crystal; space group; method; result
HfVRh6; P4/mmm, #123; r²SCAN; calculated E_g (with SOC) 0.00 eV
NbCo4Cu; F-43m; r²SCAN; bulk modulus B 190 GPa
Ba2Ag3Au4In; P-4m2, #115; r²SCAN; "Ba 5p electron count per atom (filled states) 6.0; occupied Ba 5p band center relative to the Fermi level -13.91 eV; Ag 4d electron count per atom (filled states) 9.9; occupied Ag 4d band center relative to the Fermi level -4.68 eV; Au 5d electron count per atom (filled states) 9.8; occupied Au 5d band center relative to the Fermi level -4.36 eV"
Ca3TaN3; Cmcm, #63; HSE06; "calculated min. direct gap 1.19 eV; calculated E_g (with SOC) 1.19 eV; calculated minimum direct band gap with spin-orbit coupling 1.19 eV"
Cu2AlTeSe2; Cmc2_1, #36; r²SCAN; "width of the hyperbolic region 0.00 eV; avg. Im ε_inter for λ from 800 to 2500 nm 8.8"
C13H9CoNO5; C2/c, #15; r2SCAN+rVV10; hole mass parallel to the c-axis 2.8 mₑ
Ca5Pt2Ga; I4/mcm, #140; r²SCAN; "average QTAIM charge of Ca 1.29 e; average QTAIM charge of Pt -1.95 e; average QTAIM charge of Ga -2.56 e"
BaPa4O10; I4/mmm, #139; r²SCAN; "intraband plasma frequency 1.19 eV; Fermi-surface rms average of v_F 1.63 ×10⁵ m/s; ρ_0 × λ 60.0 ×10⁻¹⁶ Ω m²; minimum plasma frequency 0.34 eV; ħω_p (max) 1.44 eV; electrical resistivity times electron mean free path (ρ·λ) for transport along the best axis 41.4 ×10⁻¹⁶ Ω m²"
V4AuAl3; Immm; r²SCAN; maximum ρλ over the transport axes 29.3 ×10⁻¹⁶ Ω m²
Pt2VGe; Pmma; r²SCAN; "elastic tensor component C44 57.2 GPa; elastic tensor component C55 88.9 GPa; elastic tensor component C66 66.5 GPa"
Sr3Ta2O7; I4/mmm, #139; r²SCAN; bulk modulus B 164 GPa
Mg3In11; Immm, #71; r²SCAN; "volume-normalized absorption cross section of a small nanosphere in water (400–700 nm) 5.2 μm²/μm³; volume-normalized absorption cross section of a small nanosphere in water (700–1350 nm) 1.5 μm²/μm³"
Y3Os; Pnma, #62; r²SCAN; D(E_F) 0.70 per eV per atom
Zn3Ga3Al2; P-1, #2; r²SCAN; "modulus of rigidity (G) 13.2 GPa; modulus of elasticity in tension 37.0 GPa; Poisson's ratio 0.40; density 5.87 g cm⁻³; B 50.7 GPa; universal anisotropy factor A_U 6.5"
La2Pt2Ag; P4/mbm, #127; r²SCAN; "d_NN(La–Pt) 2.94 Å; d_NN(Pt–Ag) 3.08 Å"
BaGaThN3; P2_1/m, #11; r²SCAN; "d_NN(Ga–N) 1.89 Å; d_NN(Th–N) 2.32 Å; d_NN(Ba–N) 2.73 Å"
Co4PdPt5; P4/mmm, #123; r²SCAN; "Co 3d electron count per atom (filled states) 7.6; occupied Co 3d band center relative to the Fermi level -2.76 eV; Pd 4d electron count per atom (filled states) 9.3; occupied Pd 4d band center relative to the Fermi level -2.68 eV; Pt 5d electron count per atom (filled states) 9.0; occupied Pt 5d band center relative to the Fermi level -3.66 eV"
Li5La5Si4N12; P-4b2, #117; r²SCAN; "mean Bader basin volume V_Bader of Li 3.3 Å³; mean Bader basin volume V_Bader of La 19.6 Å³; mean Bader basin volume V_Bader of Si 3.3 Å³; mean Bader basin volume V_Bader of N 17.7 Å³"
Na2AgUCl8; P2/m, #10; r2SCAN+U; effective electron mass along c* 39 mₑ
ScHfAg; Cmcm; r²SCAN; "elastic tensor component C11 126 GPa; elastic tensor component C12 80.0 GPa; elastic tensor component C13 53.0 GPa; elastic tensor component C22 157 GPa; elastic tensor component C23 63.9 GPa; elastic tensor component C33 156 GPa"
Tb7RhI12; R-3, #148; r2SCAN+rVV10; "effective hole mass parallel to the ab plane 2.2 mₑ; hole mass parallel to the c-axis 1.8 mₑ"
BaAuGa2Sn; Imm2, #44; r²SCAN; atomic volume 24.5 Å³ per atom
Tl2Cu3(SeO3)6; P-1, #2; r²SCAN; "effective mass of holes at 29° to the a-axis 8.6 mₑ; hole mass 40° off the ab-plane normal 40 mₑ"
GdScH2Cl4; P-6m2, #187; r2SCAN+rVV10; "mean Bader basin volume V_Bader of Gd 14.6 Å³; mean Bader basin volume V_Bader of Sc 9.9 Å³; mean Bader basin volume V_Bader of H 6.5 Å³; mean Bader basin volume V_Bader of Cl 27.5 Å³"
MgZr2Ni9; P4/mmm; r²SCAN; Zr magnetic moment -0.04 Bohr magnetons
AuTaS2; P-6m2, #187; r²SCAN; "interband absorption onset energy 0.86 eV; percentage of solar radiation absorbed by an opaque slab 60 %; luminous transmittance of a 10 nm thick film 30 %; width of the hyperbolic region 0.00 eV; avg. Im ε_inter for λ from 800 to 2500 nm 3.6"
SrTb2Se4; Pnma; r2SCAN+rVV10; "ratio of bulk to shear moduli (K/G) 1.93; longitudinal acoustic velocity 3.88 km/s; transverse elastic wave velocity v_t 2.15 km/s; v_m 2.39 km/s; Debye temperature θ_D 236 K; minimum lattice contribution to the thermal conductivity 0.50 W/(m·K)"
MgHf2Ga2; P4/mbm, #127; r²SCAN; bulk modulus B 112 GPa
Fr3CoF7; Pbam, #55; r2SCAN+U; "d_NN(Co–F) 1.79 Å; d_NN(Fr–F) 3.07 Å"
Ag2RhF8; C2/m, #12; r2SCAN shifted to the HSE06 gap; "refractive index n_b at 589 nm 2.46; n (λ = 589 nm, E at 20° to c) 2.99; RI at 589 nm (vibration direction 15° from a) 6.45"
4H-BaRhO3; P63/mmc; r²SCAN; "N_5d(E_F) of Ba in states/(eV·Ba atom) 0.085; N_4d(E_F) of Rh in states/(eV·Rh atom) 1.34; N_2p(E_F) of O in states/(eV·O atom) 0.32"
LaRu2In2B; P4/mmm, #123; r²SCAN; formation energy -0.45 eV atom⁻¹